HfO$_2$($\bar{1}$11) (monoclinic, hydroxylated, 2.3 terminal OH nm⁻² + 2.3 bridging OH nm⁻²), surface Hf atom (bonded to 5 O, and to O of the adsorbate; 1.5 Å below the adsorbate-free surface's top heavy atom) beside intact adsorbed butanal, adsorption density 0.76 nm⁻² by r2SCAN+rVV10 (remark: a bond of the surface opens) → min. Hf-O bond distance 2.07 angstrom, maximum bond distance r$_{max}$(Hf–O) 2.15 angstrom, Hf(surface)-O(adsorbate) bond distance 2.02 angstrom